[CCSD(T)//ωB97X-D3(BJ)] gas-phase dissociative electron attachment e⁻ + MeSO3H → CH3SO2⁻ + OH, parent molecule: methanesulfonic acid (remark: not checked against measurements): thermochemical threshold at 0 K = 1.31 eV
[HSE06-D3(BJ)//r²SCAN+rVV10] clean Si(001)-(2×1) surface, reaction NH3(g) → NH2* + H* (dissociative adsorption) at the two atoms of one dimer (bare Si and bare Si), 2.36 nm² cell (remark: not checked against measurements): adsorption energy before reaction (negative if bound) = -1.65 eV, energy of reaction, from isolated reactants to product = -2.25 eV
[rev-vdW-DF2] one nitrogen atom incorporated on the aluminum sublattice in the outermost plane of the aluminum-terminated (110) face of Al3Ta, N relaxes off the site: N height above the topmost atoms of the clean surface = -1.10 Å, distance of N from the ideal lattice position = 1.72 Å, distance from the nitrogen atom to its nearest aluminum neighbor = 1.93 Å, distance from the nitrogen atom to its nearest tantalum neighbor = 2.07 Å, net charge on nitrogen (Bader partitioning) = -2.32 e, maximal displacement magnitude among host atoms = 0.23 Å
[LDA on r²SCAN+rVV10 geometries] a shorted capacitor of polar (Pca21) Hf0.5Zr0.5O2 (001) between W(110) electrodes, 8 cation planes thick, ordered alloy, bcc W strained to fit the film, abrupt single-domain model, polarization counted from cubic fluorite, with 1/2 H added for each outermost cation at its top interface, at the top electrode (remark: the same calculation in r2SCAN+rVV10 missed its lab check; includes any change in the interface's bonding): change in electron Schottky barrier height on polarization reversal (P away from minus toward the electrode) = 0.08 eV
[r²SCAN+rVV10] polar orthorhombic HfO2 (space group 29) with cation-site Al at 6.25% and compensating O vacancies on 1.56% of the O sublattice, (111) film at 0% biaxial strain, one quasi-random Hf30Al2O63 cell, uniform polarization reversal with the polar and spacer layers swapping roles: mean anion–cation relative displacement = 0.461 Å, effective charge per anion over the polarisation reversal path = -1.94 e
[r²SCAN-D4//ωB97X-D3(BJ)] gaseous YF2, name: yttrium difluoride: IP_ad = 6.42 eV
[r²SCAN-D4//ωB97X-D3(BJ)] the gas-phase dissociative ionization e⁻ + CH2CHO → HCO + CH2⁺ + 2 e⁻, parent molecule: vinoxy radical (remark: not checked against measurements): thermochemical threshold at 0 K = 14.74 eV
[optB88-vdW//rev-vdW-DF2] reaction Ru(acac)3* + H* → Ru(acac)2* + Hacac* on Ru(0001), Hacac: acetylacetone (enol), acac: acetylacetonate (remark: the same calculation in rev-vdW-DF2 missed its lab check; an adsorbed state has a lower form, perhaps behind a barrier; only an estimate, as no saddle converged): activation energy relative to the separately adsorbed reactants = 0.93 eV
[optB88-vdW//rev-vdW-DF2] the reaction NH3* + O* → NH2* + OH* on Si-terminated NiSi2(111) (remark: not checked against measurements): ΔE_rxn (species adsorbed separately) = -1.05 eV
[r²SCAN] half-Heusler MgPdSb, r2SCAN structure: ballistic conductance per unit area across the (001) plane = 0.653 ×10¹⁵ S/m², ballistic conductance per unit area across the (110) plane = 0.641 ×10¹⁵ S/m², ballistic conductance per unit area across the (111) plane = 0.675 ×10¹⁵ S/m²
[r²SCAN+rVV10] OH-terminated α-cristobalite SiO2(101) with 4.9 single Si-OH groups per nm², band of the bend of OH bonded to Si (mixed with the motion of the slab's own bonds; the higher in wavenumber of 2 such; one mode per cell) at the reacting site before the step O-H* + SiH3(NiPr2) → O-SiH3* + HNiPr2, 1.6 nm² cell (remark: not checked against measurements): infrared intensity per cell for polarization perpendicular to the surface = 6.1 km/mol
[binary-encounter-Bethe (BEB) theory on Hartree-Fock orbitals with an ωB97M-V threshold] gaseous InFBr2, name: dibromofluoroindium (remark: not checked against measurements): ionization rate constant K_iz for Maxwellian electrons at T_e = 2 eV = 2.1e-16 m³/s, ionization rate constant K_iz for Maxwellian electrons at T_e = 3 eV = 2.1e-15 m³/s, ionization rate constant K_iz for Maxwellian electrons at T_e = 5 eV = 1.5e-14 m³/s, ionization rate constant K_iz for Maxwellian electrons at T_e = 10 eV = 7.9e-14 m³/s
[HISS + one-dimensional multiphonon theory with HSE06 coupling] wurtzite gallium nitride, Ge replacing N (Ge_N), net spin 1 μB at charge +4 and 2 μB at charge +3, in a metastable form at charge +4 (remark: it has rearranged away from the named sites; one charge is never the lowest (negative U); the same atoms are lower as another defect; the spin is unsure; a lower electronic state was found; one vibration describes it poorly; from an extrapolated curve; other routes probably dominate; depends on where the coupling is taken; such values missed their lab check badly, and real capture can be far faster): electron capture cross section by direct multiphonon emission at room temperature for the defect in charge state +4 = 4.1e-21 cm²
[r²SCAN+rVV10//rev-vdW-DF2] cleavage of CH2CHCH* into C2H2* and CH2* on δ-Ni2Si(100) terminated by Ni (axis convention b < a < c) (remark: not checked against measurements): ΔE_rxn (species adsorbed separately) = 0.50 eV
[r²SCAN with semicore states] amorphous InGaZnO4 of low density (5.53 g/cm³), Ga atom (bonded to 5 O at 1.83 to 1.98 Å), defect-free, quenched sample 5 (remark: such values missed their lab check; a learned potential made the glass): ⁷¹Ga C_Q = -7.1 MHz
[r²SCAN molecular dynamics] Si3N4, recoiling Si atom, β-Si3N4 structure, bonded to 4 N, 182-atom cell at 0 K, kicked along [-0.11 -0.13 0.24 1], 23° from pointing at a bonded neighbour, on a line that passes 0.7 Å from the N atom 1.6 Å ahead (remark: not checked against measurements; from the kinematics of one head-on collision with a free atom): minimum hydrogen ion kinetic energy to reach the recoil threshold for any stable defect = 402 eV, minimum helium ion kinetic energy to reach the recoil threshold for any stable defect = 123 eV, minimum boron ion kinetic energy to reach the recoil threshold for any stable defect = 67.0 eV, minimum fluorine ion kinetic energy to reach the recoil threshold for any stable defect = 55.9 eV, minimum argon ion kinetic energy to reach the recoil threshold for any stable defect = 55.5 eV, minimum arsenic ion kinetic energy to reach the recoil threshold for any stable defect = 67.8 eV
[r²SCAN+rVV10//rev-vdW-DF2] BO* on Si-terminated t-WSi2(112) (remark: the same calculation in rev-vdW-DF2 missed its lab check): formation energy w.r.t. BH3(g) + H2O(g) + H2(g) = -1.75 eV
[rev-vdW-DF2//r²SCAN+rVV10] amorphous HfO2 film surface with an areal OH density of 6.7/nm², reaction AlMe3 → AlMe2* + Me* (AlMe3 = trimethylaluminium), 1.19 nm² cell (remark: not checked against measurements; one patch of a glass that a learned potential made): final-state energy with products adsorbed, relative to reactants at infinite separation = -1.40 eV
[r²SCAN] amorphous In-Ga-Zn oxide (In:Ga:Zn = 2:1:2), Zn atom (bonded to 4 O; 2.31 Å from the defect) at interstitial H (charge -1; as a hydroxyl; nearest metals Zn at 2.3 Å, Zn at 2.4 Å, In at 2.5 Å, In at 2.7 Å and In at 3.3 Å) (remark: not checked against measurements; a learned potential made the glass; metals trap two of the electrons, and in HSE06 such forms are almost never as stable as charge +1; includes a lasting rearrangement of the glass; without the cell's charged background, about 0.2 eV higher per unit of positive charge; with the core hole its sign may differ): initial-state chemical shift of the Zn 1s binding energy from its mean in the defect-free film = 0.05 eV, Zn 1s binding energy shift in the initial-state approximation, relative to the same atom without the defect = -0.20 eV
[PBE0-D3(BJ)//ωB97X-D3(BJ)] the gas-phase ligand exchange Nb(CH3)3Cl2 + Si2H6 → NbH(CH3)3Cl + SiH3SiH2Cl (remark: not checked against measurements): activation enthalpy ΔH‡ at 298 K for the singlet pathway from isolated reactants = 86.6 kJ mol⁻¹
[harmonic transition-state theory on RPBE//rev-vdW-DF2] the reaction Al(N(CH3)2)2I* → Al(N(CH3)2)2* + I* on Al-terminated γ-TiAl(110): log₁₀ of the forward rate constant k_f (s⁻¹) at 200 °C = 10.5, log₁₀ of the forward rate constant k_f (s⁻¹) at 300 °C = 10.9, log₁₀ of the forward rate constant k_f (s⁻¹) at 400 °C = 11.1, 300 °C reverse rate constant per site at unit coverages, log10(k/s⁻¹) = 9.5, log10 of the reactive sticking coefficient at 300 °C = 0.0
[PBEsol on r²SCAN geometries] Co-atom interstitial in amorphous SiCN:H film material with hydrogen concentration of 39 at.%, charge +2, Fermi level at mid-gap, mean over cells' lowest sites (remark: not checked against measurements; the glass is a bond-switching model; the glass settled further in some cells): dissolution energy relative to bulk Co = 4.52 eV, E_sol (ref. free Co atom) = -1.30 eV
[r²SCAN+rVV10//rev-vdW-DF2] CHNH(ads) → CH(ads) + NH(ads) on mixed-terminated (Al/Sc) Al3Sc(111) (remark: the same calculation in rev-vdW-DF2 missed its lab check): reaction barrier measured from the adsorbed reactant = 0.73 eV
[HSE06 on r²SCAN geometries] amorphous In-Ga-Zn oxide (In:Ga:Zn = 4:1:1), O atom (bonded to 2 In and 1 Ga; 3.69 Å from the defect) at interstitial H (charge -1; as a hydroxyl; nearest metals Ga at 2.5 Å, Zn at 2.7 Å, In at 2.7 Å, Zn at 3.1 Å and In at 3.2 Å) (remark: such values missed their lab check; a learned potential made the glass; it may ionize in a larger cell; metals trap two of the electrons, and in HSE06 such forms are almost never as stable as charge +1): C_Q (e²qQ/h) of ¹⁷O = 5.20 MHz
[ωB97M-V//ωB97X-D3(BJ)] gas-phase dissociation SiCl3(NEt2) → SiCl2(NEt2) + Cl (remark: not checked against measurements): energy required to break the bond at T = 0 K = 4.83 eV
[r²SCAN+rVV10] wurtzite GaN co-doped with Zn (6.25% of cation sites) and W (2.08% of cation sites), stress-free, one quasi-random Ga44Zn3WN48 cell (remark: this method missed its lab check): ε∞ (E ⊥ c) = 5.60, ε_zz^∞ (z ∥ c) = 5.82
[r²SCAN] interstitial H in a non-crystalline In-Ga-Zn mixed oxide (In:Ga:Zn = 4:2:3 by moles of metal), Fermi level at the conduction band minimum, against ½H2 (remark: a learned potential made the glass; the activation energy is too high, to judge by measurements): std. dev. over samples of the combined lowest formation energy and long-range migration barrier, charge +1 = 0.10 eV
[r²SCAN+rVV10] bare TiN(100), reaction Ru(EtCp)2 → C14H17Ru* + H* (by C-H scission, on the surface's metal atoms; Ru(EtCp)2 = bis(ethylcyclopentadienyl)ruthenium) at a full inhibitor layer of methanethiol (bound by MeSH → CH3S* + ½ H2; 6.2 per nm²), less one molecule per cell,, 1.78 nm² cell: length of the reacting C–H bond in the transition-state structure = 1.72 Å, length of the reacting H–Ti bond in the transition-state structure = 1.77 Å, length of the reacting C–Ti bond in the transition-state structure = 2.21 Å
[RPBE//r²SCAN+rVV10] pristine Nb(110) surface, etch step CH3Cl(g) → CH3 (on 3 Nb) + Cl (on 3 Nb) (CH3Cl breaking its C-Cl bond), 1.23 nm² cell (remark: not checked against measurements): adsorption energy before reaction (negative if bound) = -0.08 eV, reaction energy referenced to the separated reactants = -2.77 eV
[HSE06] 4H-silicon carbide, Co at an interstitial site (Co_i), 4H polytype, charge +1, spin 1, about C3v symmetry, nucleus: C with 4 Si at 1.89 to 1.95 Å and 1 Co at 2.29 Å, 2.29 Å from the atom with the most spin, mean of 3 alike: carbon-13 contact hyperfine coupling = 20.9 MHz, b(¹³C) (where A∥ = a + 2b) = 3.15 MHz, Voronoi spin population of the atom = 0.040 electrons, integrated s spin density inside the atomic PAW sphere = 0.006 electrons, atomic p spin population ρ_p (PAW sphere) = 0.020 electrons
[harmonic transition-state theory on rev-vdW-DF2] elementary step SiI2OCH3* + * → CH3O* + SiI2* on Si-terminated NbSi2(10-12) (remark: this method missed its lab check on barriers): log₁₀ of the forward rate constant k_f (s⁻¹) at 200 °C = 9.6, log₁₀ of the forward rate constant k_f (s⁻¹) at 300 °C = 10.2, log₁₀ of the forward rate constant k_f (s⁻¹) at 400 °C = 10.6
[LAK on r²SCAN geometries] amorphous indium gallium zinc oxide with an atomic ratio of In:Ga:Zn = 1:3:6, O atom (bonded to 2 Ga and 1 Zn; 3.68 Å from the defect) at interstitial H (charge -1; as a hydroxyl; nearest metals Zn at 2.3 Å, Zn at 2.4 Å, Ga at 2.4 Å, Zn at 2.7 Å and Zn at 2.9 Å) (remark: such values missed their lab check; a learned potential made the glass; metals trap two of the electrons, and in HSE06 such forms are almost never as stable as charge +1): C_Q (e²qQ/h) of ¹⁷O = 4.33 MHz